First-principles data

Crystal, Symmetry, System, Theory, Remark, "Lowest eigenvalue of the elastic dipole tensor in charge state +2, with the Fermi level at the VBM (positive for lattice expansion) [eV]", "Elastic dipole P_mid (intermediate eigenvalue, positive for outward expansion of the crystal), charge +2, E_F = VBM [eV]", "Largest principal elastic dipole component, q = +2, Fermi level referenced to and set at the VBM (positive sign for lattice dilation) [eV]"
quartz (O₂Si), No. 154, "germanium incorporated on the silicon sublattice adjacent to copper at an interstitial site, ground-state structure at each charge state q", HSE06, the supercell may bias an open shell's anisotropy; not checked against measurements, -2.8, -0.9, 4.0
monoclinic HfO₂, No. 14, "carbon incorporated on the oxygen sublattice adjacent to yttrium incorporated on the hafnium sublattice, ground-state structure at each charge state q", DD-r2SCAN, the supercell may bias an open shell's anisotropy; not checked against measurements, -2.1, 10.9, 13.1